Task: estimate the PET-OMat-S (machine-learned potential) result for the point defect Fe<sub>Cr</sub> in Cr<sub>6</sub>AlP in #200 (1/24 substitution).
Answer: substitutional energy 0.34 eV

Task: estimate the HSE06 result for As substituting for Mg in MgO in Fm-3m (1 in 27) (remark: doubtful: it includes the strain energy of another functional's geometry).
Answer: substitutional energy 9.00 eV

Task: estimate the r2SCAN+D3(BJ) result for ordered NbMoS<sub>1.5</sub>Se<sub>2.5</sub> in #8.
Answer: computed electronic band gap 0.00 eV

Q: What does SevenNet-0 (machine-learned potential) give for the point defect Cd<sub>Ni</sub> in Ni<sub>3</sub>Si (trinickel silicide) in #221 (1/24 substitution)?
A: The substitutional energy is 1.74 eV.